AgBiP2Se6 (R-3) was studied in optB88-vdW, where its formation energy equals -0.16 eV per atom.